Simulation summary

monoclinic SnSi3O8 (P2/m), uniaxially strained by +1.5% along [001] / PBEsol / harmonic average of the effective mass of holes over crystal directions 1.383 m0 / elastic strain energy 1.475 meV/atom / axial stress under uniaxial loading (tensile positive) 3.794 GPa
α-Si3N4 (P31c), -1.5% uniaxial strain along [0001] / GFN1-xTB (tight binding) (remark: doubtful) / harmonic average of the effective mass of holes over crystal directions 2.582 m0